First-principles data

At the r2SCAN level, MgNb4Ru5 in P4/mmm, #123 shows a net moment of 0.1 μB per atom.
At the r2SCAN level, Sc6SnP2Se3 in C2/m, #12 shows an interband ε2 (3 eV) of 8.3 and an interband ε2 (5 eV) of 9.0.
At the r2SCAN level, FeRhAs in P21/m shows a net moment of 0.0 μB per atom.
At the HSE06 level, MnBO3 in P-1, #2 shows a sizes of the largest moments within atomic spheres (Mn) of 4.17 μB.
At the r²SCAN+U level, Ca2PuRuO6 in P21/c shows an energy of formation of -2.8 eV per atom.
At the r2SCAN level, ScRh6P4 in P-6 shows a plasma frequency of 2.01 eV, a rms Fermi velocity of 2.40 ×10⁵ m/s, a resistivity times mean free path of 32.4 ×10⁻¹⁶ Ω m², a lowest plasma frequency of 1.38 eV, a highest plasma frequency of 2.88 eV and a resistivity times mean free path along best axis of 16.7 ×10⁻¹⁶ Ω m².
At the r2SCAN level, Tl3Cr2PuS6 in C2/m, #12 shows a nearest neighbours (Cr–S) of 2.44 Å, a nearest neighbours (Pu–S) of 2.72 Å and a nearest neighbours (Tl–S) of 3.10 Å.
According to r2SCAN, MgSe2 in Pnnm, #58 has a volume of 23 Å³ per atom.
At the r2SCAN level, Hf3NiIr2Ga2Al in Amm2, #38 shows a resistivity times mean free path along worst axis of 136 ×10⁻¹⁶ Ω m².
According to r²SCAN+U, La3Ti4O12 in Pnma, #62 has a nearest neighbours (Ti–O) of 1.91 Å and a nearest neighbours (La–O) of 2.41 Å.
According to r2SCAN, ordered Hf0.75Zr0.25Co in R-3m, #166 has a volume of 16 Å³ per atom.
According to r2SCAN, Hf2CuAl3 in R-3m, #166 has a net moment of 0.1 μB per atom.
At the r2SCAN level, Fe5Ni7 in C2/m, #12 shows a mean Bader basin volume (Fe) of 10.7 Å³ and a mean Bader basin volume (Ni) of 11.4 Å³.
According to r2SCAN, Ca4RhPd in C2/c, #15 has an electrons per atom (filled shells, Rh 4d) of 9.0, a band centre from the Fermi level (filled shells, Rh 4d) of -1.83 eV, an electrons per atom (filled shells, Pd 4d) of 9.7 and a band centre from the Fermi level (filled shells, Pd 4d) of -2.85 eV.
At the r²SCAN+rVV10 level, Eu-151 Moessbauer spectrometry of CsEuBrCl2 in P4/mbm, #127 shows an isomer shift against EuF3 (Eu) of -13.5 mm/s, a quadrupole coupling (Eu) of 8.92 mm/s, a field gradient Vzz (Eu) of 7.10 ×10²¹ V/m² and a field gradient's asymmetry (Eu) of 0.00.
According to r2SCAN, Y2MgPdO6 in R-3 has an electron density of states mass of 7.2 m_e, an effective density of conduction states at 300 K of 4.8e+20 per cm³, a distance to the next conduction band of 0.05 eV, a hole mass of 2.0 m_e, a hole density of states mass of 4.8 m_e and an effective density of valence states at 300 K of 2.6e+20 per cm³.
At the r2SCAN level, Sc9Ni5Ge8 in Immm, #71 shows an electrons per atom (filled shells, Sc 3d) of 1.9, a band centre from the Fermi level (filled shells, Sc 3d) of -1.89 eV, an electrons per atom (filled shells, Ni 3d) of 8.9, a band centre from the Fermi level (filled shells, Ni 3d) of -2.09 eV, an electrons per atom (filled shells, Ge 4s) of 1.4 and a band centre from the Fermi level (filled shells, Ge 4s) of -9.09 eV.
According to r2SCAN, Ti3NbZn in C2/m, #12 has a field gradient Vzz (Nb) of 3.02 ×10²¹ V/m², a field gradient's asymmetry (Nb) of 0.85, a quadrupole coupling size (Nb) of 23.3 MHz, a highest NQR line (Nb) of 3.65 MHz, a field gradient Vzz (Zn) of -1.85 ×10²¹ V/m² and a field gradient's asymmetry (Zn) of 0.92.
According to r²SCAN+rVV10, Bi3SbTe6 in R-3m has a mean electron mass of 0.17 electron masses.
According to r2SCAN, Sc4Hf2Sn3C3 in C2/c, #15 has a mean Bader charge (Sc) of 1.61 e, a mean Bader charge (Hf) of 1.72 e, a mean Bader charge (Sn) of -1.04 e and a mean Bader charge (C) of -2.26 e.
According to r²SCAN+rVV10, CsCoAmS3 in Cmcm has a volume of 27 Å³ per atom.
According to r²SCAN+rVV10, Li2Ba3I8 in C2/m, #12 has a volume of 45 Å³ per atom.
At the r2SCAN level, Ag7Al in Fm-3m, #225 shows a shear modulus of 33.5 GPa, a Young's modulus of 91.0 GPa, a Poisson ratio of 0.36, a density of 9.56 g/cm³, a hydrostatic bulk modulus of 108 GPa and a universal anisotropy index of 1.4.
At the r2SCAN level, La2RhAl7 in P-4m2, #115 shows a wavelength (dip in reflectance) of 410 nm and a reflectance (dip in reflectance) of 51 %.